formula  space group  system  functional  remark  isotropic ⁶⁹Ga hyperfine coupling a [MHz]  axial ⁶⁹Ga hyperfine coupling b (A∥ = a + 2b) [MHz]
monoclinic gallium oxide  -  Hg atom occupying a Ga lattice site, charge 0, spin 1/2, on the Ga site with 6 O at a mean 2.00 Å, about C1 symmetry, nucleus: Ga with 6 O at 1.92 to 2.10 Å, 3.19 Å from the atom with the most spin  DD-PBE0 on HSE06 geometries  the isotropic part lacks core polarization  -30.4  -0.17
wurtzite GaN  P63mc  In on Ga's site next to a vacancy of Ga, charge 0, spin 3/2, about Cs symmetry, nucleus: Ga with 4 N at 1.92 to 1.95 Å, 5.2 Å from the atom with the most spin, mean of 2 alike  HSE06 hybrid DFT  the isotropic part lacks core polarization  -32.8  0.27
gallium phosphide  -  vacancy-Zn pair (V_P–Zn_Ga), charge +1, spin 1/2, about C3v symmetry, nucleus: Ga with 4 P at 2.36 to 2.39 Å, 3.68 Å from the atom with the most spin, mean of 6 alike  DD-PBE0 on HSE06 geometries  this charge is never the stable one; the isotropic part lacks core polarization  31.5  1.75